Simulation summary

According to PBE, tetragonal FeGa$_{2}$ in P4/mmm has a density of 7.280 g/cm^3, a ⟨d$_{NN}$⟩ of 2.554 Å, a cell length a of 2.722 Å, a length of lattice vector c of 6.010 Å and a mean Ga-site bond distance (CN = 5) of 2.582 Å.
At the vdW-DF-cx level, trigonal Sn$_{2}$Si$_{6}$C$_{5}$Ge$_{3}$ in P3m1 shows a near-Fermi-level density of states (DOS, window half-width ≈ 0.4 eV) of 0.164 states/eV per atom.